Simulation summary

Mg6RhPt2 [P-3m1]; r2SCAN meta-GGA; interband ε2 (0.5 eV): 54; interband ε2 (0.75 eV): 55; interband ε2 (1 eV): 44; interband ε2 (1.25 eV): 25; interband ε2 (1.5 eV): 18; interband ε2 (2 eV): 13